First-principles data

| Crystal | System | Functional | Remark | Result |
|---|---|---|---|---|
| HfF$_4$ ($\bar{1}$11) surface | ligand transfer F* + HCl → Cl* + HF, which hands Cl to a top Hf atom (originally bonded to 6 F), cell area 1.78 nm² | HSE06-D3(BJ)//r2SCAN+rVV10 | r2SCAN+rVV10 missed its lab check on barriers; a more strongly bound state lies off this path; the barrier may be largely the molecule's release from another site | highest overall barrier between any state and a later state, with the desorption step counted 0.55 eV |
| F-terminated m-HfO$_2$($\bar{1}$11) (18.3 F nm⁻²) | ligand transfer F* + Al(C2H5)3 → C2H5* + AlF(C2H5)2, which hands C2H5 to a top Hf atom (originally bonded to 5 F and 3 O), cell area 1.31 nm² | RPBE//r2SCAN+rVV10 | r2SCAN+rVV10 missed its lab check on barriers; a higher saddle may lie on the way; a more strongly bound state lies off this path; the starting site has a lower form; the surface is metastable, as it has a lower form | highest overall barrier between any state and a later state, with the desorption step counted 1.51 eV |
| OH-covered a-SiO$_2$ with 4.1 OH nm⁻² | reaction O-H* + O-Ni(acac)* → (O)2Ni* + Hacac (later ligand exchange; following O-H* + Ni(acac)2 → O-Ni(acac)* + Hacac; the grafted Ni is bonded to one O, one OH and one Si of the surface), surface supercell of 1.45 nm² | r2SCAN+rVV10 | this method missed its lab check on barriers; a second program differs on some of this step's energies; a spin crossing wasn't calculated; a structure isn't fully relaxed; its electronic state is in doubt; one patch of a glass that a learned potential made; the path ends above the lowest product, and the step's own rise may be far lower | energetic span δE, max(E$_j$ − E$_i$) with state j after state i, desorption included 2.94 eV |
| H diffusion into the Si/Ti-terminated Ti$_5$Si$_3$(0001) surface | H overlayer of areal density 10.4 nm⁻² (5 atoms per cell), most weakly held atom penetrating from its optimal site no more than 2.15 Å beneath the surface to its optimal site 2.15 to 4.3 Å beneath it, remainder left adsorbed | RPBE on rescaled rev-vdW-DF2 geometries | not checked against measurements | overall activation energy (no ZPE) 0.31 eV |
| Si(100)-(2×1), with one H on each dimer atom | reaction Si-H* + VOCl3 → Si-VOCl2* + HCl (ligand exchange on a hydrogen-ended surface), 1.18 nm² cell | HSE06-D3(BJ)//r2SCAN+rVV10 with a ωB97M-V cluster correction | not checked against measurements; includes a rearrangement after desorption | energetic span δE, max(E$_j$ − E$_i$) with state j after state i, desorption included 1.42 eV |